Computed values

[HSE06] Sr3ZrAl2O9 [P-3m1], neutral oxygen vacancy defect (Vac_O) (next to 1 Al and 1 Zr), supercell of 45 atoms: density of electronic states g(E) within roughly 0.4 eV on either side of the Fermi level = 0.308 states/eV per atom
[rev-vdW-DF2] TaPd2(100) slab [Immm], d_slab = 7.1 Å: density of electronic states g(E) within roughly 0.2 eV on either side of the Fermi level = 0.813 states/eV per atom
[optB88-vdW] VIrCuGa [F-43m]: density of electronic states g(E) within roughly 0.2 eV on either side of the Fermi level = 0.293 states/eV per atom, Fermi velocity averaged over the Fermi surface = 1.597 10⁵ m/s
[PBEsol] Ca2MnSbO6 [C2/m], neutral antimony vacancy defect (Vac_Sb), 40-atom host supercell, chemical potentials taken from the elemental phases (remark: not the ground state): formation energy = 3.66 eV
[SevenNet-l3i5 (machine-learned potential)] Ti4SiC2S [P-6m2], phosphorus-on-carbon substitution (P_C), substituted fraction x = 1/8: substitution energy = 0.29 eV
[HSE06] Ti2Rh6B(111) slab [Fm-3m], d_slab = 18.0 Å: calculated band gap Eg = 0.00 eV
[rev-vdW-DF2] Mg2Sc3Hf [P4/mmm], neutral Sc interstitial, 24-atom cell: density of electronic states g(E) within roughly 0.4 eV on either side of the Fermi level = 1.162 states/eV per atom
[HSE06] ordered HgSe0.5Te0.5 [I-42d]: calculated E_gap (HOMO-LUMO) = 0.000 eV
[WC] MgRhZn, (001) thin film, thickness ≈ 14 Å, indices referred to the ordered cell, Cd substituted for the outermost Mg: density of electronic states g(E) within roughly 0.2 eV on either side of the Fermi level = 0.459 states/eV per atom
[SevenNet-l3i5 (machine-learned potential)] SrHOI [C2/m], neutral hydrogen vacancy defect (Vac_H), 32-atom host supercell, chemical potentials taken from the elemental phases: formation energy = 1.77 eV
[r²SCAN] CoSeS(001) slab [P213], d_slab = 5.6 Å: mean nearest-neighbour (NN) spacing = 2.262 Å, z_max − z_min of the slab's atomic positions = 4.367 Å, shortest interatomic distance d_min = 2.222 Å
[HSE06] BeAg2GeSe4 [I-4], bromine-on-selenium substitution (Br_Se), substituted fraction x = 1/16: substitution energy = 0.55 eV
[r²SCAN] Sr2Ir2GaSi [P4mm]: density of electronic states g(E) within roughly 0.4 eV on either side of the Fermi level = 0.451 states/eV per atom
[r²SCAN] SrPtGa3(100) slab [I4mm], d_slab = 6.5 Å: surface energy σ = 0.97 J/m²
[HSE06] Mg2V2O7 [C2/m]: a = 6.422 Å, lattice parameter b = 8.598 Å, c lattice constant = 4.923 Å
[DD-RSH-CAM] w-BN [P63mc], Pt substituting for B, 1 in 24: calculated largest spacing between adjacent energy levels near the Fermi level = 2.776 eV, calculated E_gap (HOMO-LUMO) = 2.290 eV, total spin moment per cell = 1 μB, highest spin moment of any atom = 0.527 μB; vs experiment: undoped BN (hexagonal, P63/mmc): band gap = 5.95 eV (single crystal, direct, estimated from experiment)